DFT results

compound & functional & remark & result \\
\hline
*SiCl$_{2}$(CH$_{3}$)$_{2}$ → *SiCl(CH$_{3}$)$_{2}$ + *Cl over Ru(0001) & harmonic transition-state theory on optB88-vdW//rev-vdW-DF2 & the same calculation in rev-vdW-DF2 missed its lab check on barriers & log10 of the forward rate constant in s⁻¹ at 200 °C 5.5; log10 of the forward rate constant in s⁻¹ at 300 °C 6.7; log10 of the forward rate constant in s⁻¹ at 400 °C 7.6; log10 of the reverse rate constant in s⁻¹ at 300 °C, per site at unit coverages -6.9; log₁₀ of the surface reaction probability per collision from the gas phase at 300 °C -3.3 \\
Al–H bond cleavage in AlH(N(CH$_{3}$)$_{3}$)* to form Al(N(CH$_{3}$)$_{3}$)* and H* on Mo(110) & harmonic transition-state theory on r²SCAN+rVV10//rev-vdW-DF2 & the same calculation in rev-vdW-DF2 missed its lab check on barriers & log10 of the forward rate constant in s⁻¹ at 200 °C 13.0; log10 of the forward rate constant in s⁻¹ at 300 °C 13.0; log10 of the forward rate constant in s⁻¹ at 400 °C 13.0; log10 of the reverse rate constant in s⁻¹ at 300 °C, per site at unit coverages 11.0 \\
H-elimination step cyclo[CCCH$_{2}$CH$_{2}$CCCH$_{2}$CH]* → cyclo[CCCH$_{2}$CHCCCHCH$_{2}$]* + H* on an Rh(211) slab & harmonic transition-state theory on optB88-vdW//rev-vdW-DF2 & the same calculation in rev-vdW-DF2 missed its lab check on barriers & log10 of the forward rate constant in s⁻¹ at 200 °C 6.1; log10 of the forward rate constant in s⁻¹ at 300 °C 7.3; log10 of the forward rate constant in s⁻¹ at 400 °C 8.2; log10 of the reverse rate constant in s⁻¹ at 300 °C, per site at unit coverages 6.0 \\